The (100) facet of orthorhombic Ni<sub>2</sub>InBi in Pmn2<sub>1</sub> (8.0 Å thick film) was studied in r²SCAN (remark: doubtful: it includes the strain energy of another functional's geometry), where its surface energy per unit area equals 0.90 J/m².